Computed values

an O vacancy with added 2 F near the interface of amorphous HfO2 on amorphous In2O3, 1.3 Å into the amorphous In2O3 from interface 1; HISS (remark: one site in one model; not checked against measurements); binding energy (positive if bound) relative to 2 free F atoms (charge 0 before and after) 10.50 eV
O vacancy decorated with 2 F atoms near the amorphous HfO2/amorphous InGaZnO4 interface, 0.8 Å into the amorphous InGaZnO4 from interface 1; DFT (r2SCAN) (remark: one site in one model; a nearby site is lower; a lower state of another sort isn't counted; includes a wider rearrangement of the stack; a lower structure may be missing; not checked against measurements); binding energy (positive if bound) relative to 2 free F atoms (Fermi level at the VBM of amorphous InGaZnO4) 5.55 eV; binding energy (positive if bound) relative to 2 free F atoms (Fermi level at mid-gap of amorphous InGaZnO4) 7.06 eV; binding energy (positive if bound) relative to 2 free F atoms (Fermi level at the CBM of amorphous InGaZnO4) 8.57 eV